First-principles data

SnPbSi₄CGe₅ (space group R3, No. 146), biaxial ε∥ = +2.4%, (0001) plane
functional: r2SCAN
lattice strain perpendicular to the (0001) planes: -0.783 %

ordered Ta₂V₃Ge₀.₅Si₀.₅ (space group P-3m1, No. 164), biaxial ε∥ = -1%, (0001) plane
functional: r2SCAN
lattice strain perpendicular to the (0001) planes: 0.789 %

Co₃Cu (space group P-6m2, No. 187), biaxial ε∥ = -0.8%, (0001) plane
functional: PBEsol
lattice strain perpendicular to the (0001) planes: 0.518 %

In2Al2STe3 (space group P3m1), -1% biaxial strain in the (0001) plane
functional: HSE06+D3
lattice strain perpendicular to the (0001) planes: 0.554 %

Ba₃Mn₂FeO₉ (space group P3m1, No. 156), biaxial ε∥ = +1.5%, (0001) plane
functional: r2SCAN
lattice strain perpendicular to the (0001) planes: -0.310 %

IrPt₄Ag₃ (space group P3m1, No. 156), biaxial ε∥ = +1.5%, (0001) plane
functional: PBEsol
lattice strain perpendicular to the (0001) planes: -1.410 %

ordered Al₀.₅Ga₁.₅O₃ (space group R3, No. 146), biaxial ε∥ = +1%, (0001) plane
functional: r2SCAN
lattice strain perpendicular to the (0001) planes: -0.654 %

ZrSnSe2Te2 (space group P-3m1), +3% biaxial strain in the (0001) plane
functional: r²SCAN+D3(BJ)
lattice strain perpendicular to the (0001) planes: -1.876 %